Computed values

Crystal  Space group  System  Functional  Remark  Mean distance from the doped site to its 5 nearest neighbours [Å]
strontium tin oxide  Imma  cerium-on-strontium substitution (Ce<sub>Sr</sub>), 25% Ce  DFT-PBEsol  doubtful  2.446
Ba<sub>2</sub>LaAg<sub>5</sub>S<sub>6</sub>  C2/m  oxygen-on-sulfur substitution (O<sub>S</sub>) (next to 5 Ag), 1 in 12  DFT-r2SCAN  doubtful: the result may have an error that comes from the set-up or the analysis  2.499
Tl<sub>3</sub>TaS<sub>3</sub>Se  R3m  indium-on-thallium substitution (In<sub>Tl</sub>), 1 in 12  DFT-HSE06  doubtful: the result may have an error that comes from the set-up or the analysis  3.251